DFT results

crystal & space group & case & method & ML-potential V_O diffusion barrier E$_{mig}$ for transport in all three directions [eV] \\
\hline
inverse spinel zinc orthostannate & Imma, #74 & ion: O, by: vacancy, directions: 3 & a learned potential (on structures that it relaxed and DFT didn't) & 1.92 \\